Simulation summary

## monoclinic gallium oxide, S on the O site (SO), 3-coordinate O site, mean O–Ga bond length 1.91 Å, spin-only moments 0 μB (charge +4) and 1 μB (charge +3), charge +4 in a higher-lying local minimum
DD-r²SCAN results
remark: it has rearranged away from the named sites; the same atoms are lower as another defect; a lower electronic state was found; one charge is never the lowest (negative U); one vibration describes it poorly; the host also self-traps holes; such barriers missed their lab check, and real ones can be far lower
classical h⁺ capture barrier (CCD curve crossing, q_initial = +3): 0.28 eV

## oxygen vacancy near the interface of germanium (001) with HfO₂, 1.2 Å into the amorphous HfO2 from interface 1, the upper (001) face of Ge against HfO2, at a site bonded to 1 Ge + 1 Hf
HISS results
remark: one site in one model; a metastable level in HSE06; not converged with the cell's size; the same calculation in HSE06 missed its lab check
+1/0 trap level above the germanium valence band edge: 0.55 eV

## hexagonal lanthanum oxide, Ti on the La site (TiLa), charge +2, spin 1/2, about Cs symmetry, nucleus: La with 7 O at 2.35 to 2.83 Å, 4.98 Å from the atom with the most spin, mean of 2 alike
PBEsol on HSE06 geometries results
integrated spin magnetization in the atom's Voronoi volume: 0.001 electrons

## substitutional Ag on Ru sites at the Σ3 (111)[11̄0] STGB in CsCl-structured RuAl, number of solute atoms per unit GB area = 6.49 nm⁻²
LAK + Landauer transport results
remark: the same calculation in r2SCAN missed its lab check on pure metals' clean boundaries; the solute hardly binds there; the solute's site lies off the boundary plane; may not be converged
segregation-induced change in GB specific resistance: 0.49 fΩ m²
area-normalized resistance: 2.02 fΩ m²
mean electron reflection probability: 73.6 %
Landauer conductance per unit area: 0.3654 ×10¹⁵ S/m²

## AlN (wurtzite), Mg content 8.33% and Zr content 8.33% of cation sites, +2% biaxially strained (0001) film, disorder represented by a single Al₄₀Mg₄Zr₄N₄₈ SQS, concerted polarization flip through the flat-layered hexagonal structure
PBEsol results
remark: not checked against measurements
energy barrier to polarisation reversal, ΔEb: 162.9 meV per formula unit
relative energy of the reversed state (initial state = 0, dopants not redistributed): 0.9 meV per formula unit
Psp (half the switching charge along c): 110.7 μC/cm²

## zinc-blende InP (space group F-43m), P on In's site next to P on In's site, charge +2, Cs symmetry, local vibrational mode: the 12th highest of 12 found about its light atoms, in a phonon gap
r2SCAN results
remark: its lab check passed, but had no case like this; the defect has a further local mode, which wasn't calculated; further local modes may be missing; may depend on the cell's size and k-points
mode frequency (harmonic): 187 cm^-1

## wurtzite gallium nitride, B on the Ga site adjacent to the N self-interstitial (B(Ga)–Nᵢ), charge 0, Cs symmetry, local vibrational mode: the 4th highest of 10
r2SCAN results
remark: may lie within the host's longitudinal optical band
mode frequency (harmonic): 786 cm^-1
harmonic vibrational frequency with the defect's ¹¹B replaced by ¹⁰B: 795 cm^-1
harmonic frequency ω with nitrogen-15 substituted for one nitrogen-14 atom at a distance of 1.66 Å from the defect's boron: 773 cm^-1

## nitrogen interstitial close to the amorphous SiO₂/amorphous InGaZnO₄ interface, 1.8 Å into the amorphous InGaZnO4 from interface 2, bonded to 1 Ga + 2 O at charge +3, bonded to 1 In + 1 O + 1 Si + 1 Zn at charge -1
HSE06 results
remark: one site in one model; its depth differs with its charge
integrated spin density in charge state -1: 0.00 Bohr magnetons
distance from the N atom to its nearest bonded neighbor, O, in the -1 charge state: 1.452 Å
q_IAO(N), charge state -1: -0.74 e

## monoclinic zirconia, Cl on the O site adjacent to Sc on the Zr site (ClO–ScZr), charge -1, spin 1/2, on the O site with 3 Zr at a mean 2.09 Å, about C1 symmetry, nucleus: Zr with 7 O at 2.07 to 2.28 Å, 3.14 Å from the atom with the most spin
DD-PBE0 on HSE06 geometries results
integrated spin magnetization in the atom's Voronoi volume: 0.176 electrons

## C2H5 adsorbed on Ir(111) precovered with 2.5 Me-amd per nm², 1.61 nm² cell, Me-amd: N,N'-dimethylacetamidinate
optB88-vdW//rev-vdW-DF2 results
remark: the same calculation in rev-vdW-DF2 missed its lab check on clean surfaces; the clean surface's cell may differ in width
change in adsorbate binding energy from the clean surface (positive = weakened, negative = strengthened): -0.02 eV

## NH₂/NH-terminated β-Si₃N₄(0001) (6.0 NH₂/nm², 6.0 NH/nm²), etch step (*N)2(*NH)Si(OCH3) + HF(g) + H2O(g) → (*N)2(*NH)SiF + CH3OH(g) + H2O(g) (HF replacing OCH3, with H2O as the proton's relay), cell area 1.50 nm²
r²SCAN+rVV10 results
remark: this method missed its lab check on barriers; a lower path may exist; a proton is already shared or passed in the adsorbed state
barrier height ΔE‡ above the adsorbed pre-reaction complex: 1.76 eV

## SiH3SiHSiH3 adsorbed on Si-terminated CoSi2(111) precovered with 1.3 iPr-amd per nm², 1.49 nm² cell, iPr-amd: N,N'-diisopropylacetamidinate
RPBE//rev-vdW-DF2 results
remark: the same calculation in rev-vdW-DF2 missed its lab check on clean surfaces; an adsorbed state may be short-lived
formation energy relative to SiH₄(g) and H₂(g): 1.13 eV

## Si₃N₄/Al₀.₂₅Ga₀.₇₅N (polar faces), Ga atom (bonded to 3 N at 1.95 to 1.97 Å; 1.7 Å from the defect's centre; 0.6 Å into the Al0.25Ga0.75N from the interface at the metal face (0001) of Al0.25Ga0.75N) at an N vacancy (charge +1; 1.2 Å into the amorphous Si3N4 from the interface at the metal face (0001) of Al0.25Ga0.75N) in a stack
HSE06 ΔSCF results
remark: atoms' shifts narrowly missed their lab check; one small model of the interface
Ga 2p BE shift (reference: mean line position inside defect-free Al₀.₂₅Ga₀.₇₅N): 0.52 eV

## cubic indium oxide, N in an interstitial position (Nᵢ), M_tot = 1 μ_B at q = +2, M_tot = 2 μ_B at q = +1
HISS results
remark: one vibration describes it poorly; the carrier changes its orbital on the way; from an extrapolated curve; such barriers missed their lab check, and real ones can be far lower
classical activation energy for electron capture at charge +2, from the CC diagram: 2.42 eV
activation barrier for capture of an electron at charge +2, Marcus model: 0.45 eV

## amorphous In-Ga-Zn oxide (In:Ga:Zn = 2:1:3), O atom (of a hydroxyl; neighbours Zn at 1.97 Å (which has 4 O), In at 2.14 Å (6 O); H at 1.004 Å; 1.0 Å from the defect) at interstitial H (charge -1; as a hydroxyl; nearest metals Zn at 2.3 Å, In at 2.5 Å, Zn at 2.6 Å, In at 2.8 Å and In at 2.8 Å)
HSE06 ΔSCF on r²SCAN geometries results
remark: a learned potential made the glass; it may ionize in a larger cell; metals trap two of the electrons, and in HSE06 such forms are almost never as stable as charge +1; without the cell's charged background, about 0.2 eV higher per unit of positive charge
ΔEB(O 1s) with respect to the pristine-film O average: 0.58 eV

## a free-standing (001) film of 6 cation layers cut from monoclinic (P21/c) HfO2, 2×1 cell, bare, doped with 2 Nd for Hf and 1 O vacancy per 53 Å² cell, dopants in the second cation layer
one-shot HSE06 on r²SCAN+rVV10 orbitals and geometries results
remark: not checked against measurements; the k-mesh can miss a band edge; 4f levels left out
ionisation energy at the face closer to the dopants: 7.15 eV
ionization energy at the surface far from the dopants: 8.18 eV
χ (dopant-side surface): 2.46 eV
electron affinity (EA) at the face farther from the dopants: 3.49 eV
calculated band-gap energy (counting any surface states): 4.7 eV

## corundum (alumina), F on the O site adjacent to H in an interstitial position (F(O)–Hᵢ), M_tot = 1 μ_B at q = +1, M_tot = 0 μ_B at q = 0
HISS results
remark: one charge is never the lowest (negative U); such values missed their lab check
lattice relaxation energy in charge state +1, starting from the relaxed structure of charge state 0: 3.29 eV
lattice relaxation energy in charge state 0, starting from the relaxed structure of charge state +1: 2.89 eV

## O vacancy near the interfaces of Al₂O₃ over SiO₂ on Si(001), lower Si(001)/a-SiO₂ interface (interface 4), 1.4 Å into the a-SiO₂, site bonded to 2 Si
HSE06 results
remark: one site in one model; a metastable level; includes a wider rearrangement of the stack; this method missed its lab check; includes rebonding
energy level above the valence band of silicon for a vertical change of charge state from +2 to +1: 0.72 eV
lattice relaxation energy following the vertical +2 → +1 transition: 0.48 eV
ΔQ between the relaxed geometries of charge states +2 and +1: 22.0 amu^½ Å

## Si(111), with one Cl on each top Si atom, one impact of a neutral 25 eV Ar atom, incident along the normal, aimed at a point 0.1 Å from the highest Si atom, on a line that passes 0.10 Å from Cl 2.1 Å above the top and 0.10 Å from Si at the top, slab at 0 K, depths below the host's highest atom, negative above it
r²SCAN molecular dynamics results
remark: one trajectory, not a mean
projectile kinetic energy Ek at time 1.2 fs: 25.01 eV
projectile kinetic energy Ek at time 7.1 fs: 24.94 eV
projectile kinetic energy Ek at time 13 fs: 23.95 eV
projectile kinetic energy Ek at time 19.3 fs: 17.37 eV
projectile kinetic energy Ek at time 24.1 fs: 6.87 eV
projectile kinetic energy Ek at time 39.1 fs: 0.56 eV

## amorphous gallium zinc oxide with an atomic Ga:Zn ratio of 1:5, Zn atom (bonded to 4 O; 3.81 Å from the defect) at an O vacancy with one H 2.1 Å away (charge -1; as H on metal; the missing O was bonded to 1 Ga and 2 Zn; the metals nearest to the vacant site are Ga at 1.4 Å, Zn at 1.7 Å, Zn at 1.7 Å, Zn at 2.9 Å and Ga at 3.2 Å)
r2SCAN results
remark: such values missed their lab check; a learned potential made the glass; metals trap two of the electrons, and in HSE06 such forms are almost never as stable as charge +1
zinc-67 quadrupolar coupling C_Q: 21.3 MHz
EFG tensor asymmetry: 0.87

## (1̄11)-oriented monoclinic HfO₂ after surface hydroxylation (2.3 × 10¹⁴ terminal and 2.3 × 10¹⁴ bridging OH groups/cm²), O atom (in C6H15O3Ti; bonded to C and Ti, and to Hf of the surface) of the adsorbed product of the step O-Ti(OiPr)3* + H2O → O-Ti(OH)(OiPr)2* + iPrOH (earlier: Ti(OiPr)4 binds at O-H and loses OiPr as iPrOH), coverage 0.76 × 10¹⁴ cm⁻²
PBEsol ΔSCF on r²SCAN+rVV10 geometries results
remark: not checked against measurements; the product may have lower forms
ΔBE of O 1s with respect to O bonded to C and Ti in isolated gas-phase titanium tetraisopropoxide: 0.14 eV

## In-Ga-Zn oxide (amorphous, 4:1:1 metal atomic ratio), O atom (neighbours In at 2.23 Å (which has 6 O), In at 2.23 Å (6 O), In at 2.23 Å (6 O)), defect-free, melt-quenched sample 7
r2SCAN results
remark: not checked against measurements; a learned potential made the glass
initial-state O 1s binding energy relative to the average for oxygen in the defect-free film: -0.50 eV

## H_Cu in Cu(100) (site depth 5.4 Å), side-of-vacancy site for H, vacancy formation energy included
r²SCAN+rVV10 on rescaled rev-vdW-DF2 geometries results
remark: the same calculation in rev-vdW-DF2 missed its lab check on pure metals
substitution energy E_sub, H on Cu site, μ_H = ½ μ(H₂, gas), μ_Cu = μ(bulk Cu): 1.31 eV

## amorphous gallium zinc oxide with an atomic Ga:Zn ratio of 2:1, O atom (bonded to 2 Ga and 1 Zn; 2.88 Å from the defect) at interstitial H (charge +1; as a hydroxyl; nearest metals Zn at 2.3 Å, Ga at 2.4 Å, Zn at 2.5 Å, Ga at 2.7 Å and Ga at 3.2 Å)
r2SCAN results
remark: such values missed their lab check; a learned potential made the glass; includes a lasting rearrangement of the glass
nuclear quadrupole coupling constant C_Q of ¹⁷O: 6.23 MHz
EFG tensor asymmetry: 0.16

## reaction Mo(cyclo[CCHCHCHCH])* → Mo* + cyclo[CCHCHCHCH]* on Mo/N-terminated β-Mo2N(001)
rev-vdW-DF2 results
remark: DFT didn't follow the whole path
TS Mo···C distance (bond cleavage): 2.12 Å
rigid-slab imaginary frequency at the first-order saddle point, given as a positive number: 23 cm^-1
net adsorbate charge at the transition state from Bader analysis: -0.42 e
ZPE correction to the forward barrier: -0.06 eV

## intermediate complex in the ligand exchange NiCl₂ + SiH₂Cl₂ → NiHCl + SiHCl₃ in the gas phase, triplet state, old and new bonds both present
ωB97X-D3(BJ) (ωB97X-V for some structures) results
ΔS(298 K, 1 bar) relative to separated reactants: -144.7 J/(mol K)

## parallel bilayer of Bi2Te3 with its upper layer shifted 5/6 of the cell's long diagonal from AbCaB BcAbC stacking, sites lettered from the bottom, anions in capitals, AbCaB CaBcA is at 1/3
r²SCAN+rVV10 results
remark: not checked against measurements
energy relative to AbCaB CaBcA stacking: 94.38 meV per unit cell
interlayer separation measured between the facing planes of atoms: 3.664 Å

## the gas-phase dissociation SbCl2(OtBu)⁺ → SbCl(OtBu) + Cl⁺
ωB97M-V//ωB97X-D3(BJ) results
remark: not checked against measurements; the ion is at best metastable
energy of dissociation at 0 K: 7.11 eV

## an extra B atom in amorphous TiSi, in one cell, at the most stable site, with nearby atoms Si 2.00, Si 2.04, Si 2.04, Ti 2.34, Ti 2.47, Ti 2.49, Ti 2.54, Ti 2.60, Ti 2.74 Å away
r2SCAN results
remark: a learned potential made the glass
Bader charge on B: -2.05 e
approximate V̄_B per atom: 2.9 Å³
max. host atom displacement (Si moves most): 0.64 Å

## amorphous In-Zn oxide (In:Zn = 2:1), O atom (bonded to 1 In and 2 Zn; 3.02 Å from the defect) at interstitial H (charge -1; as H on metal; nearest metals In at 1.8 Å, In at 2.1 Å, In at 2.4 Å, Zn at 3.0 Å and Zn at 3.1 Å)
LAK on r²SCAN geometries results
remark: such values missed their lab check; a learned potential made the glass; usually not the lowest form at this charge
nuclear quadrupole coupling constant C_Q of ¹⁷O: 5.07 MHz

## an As vacancy near the interface of pseudomorphic Al0.25Ga0.75As on GaAs(001), 6.4 Å into the GaAs from interface 1, at a site bonded to 4 Ga
HSE06 results
remark: one site in one model; a metastable level; this method missed its lab check
optical (vertical) defect level for charge +1 → 0, referenced to the valence band edge of GaAs: 1.16 eV
lattice relaxation energy following the vertical +1 → 0 transition: 0.41 eV
optical (vertical) defect level for charge 0 → +1, referenced to the valence band edge of GaAs: 0.37 eV
lattice relaxation energy following the vertical 0 → +1 transition: 0.38 eV
ΔQ between the relaxed geometries of charge states +1 and 0: 6.3 amu^½ Å

## (101) face of α-cristobalite (SiO₂) bearing 4.9 single silanols (≡Si–OH) per square nanometre, reaction O-SnBr3* + NH3 → O-SnBr2(NH2)* + HBr (co-reactant's ligand exchange; following O-H* + SnBr4 → O-SnBr3* + HBr; the grafted Sn is bonded to one O of the surface), cell area 1.63 nm²
r²SCAN+rVV10 results
vacuum-aligned highest occupied eigenvalue of the slab in the final state without any gas-phase product: -7.65 eV
position of the reacted slab's lowest empty electronic state relative to E_vac after release of any product gas: -3.37 eV
Δμz per cell (z outward, surface after the step minus surface before, any gaseous product removed): 0.15 e Å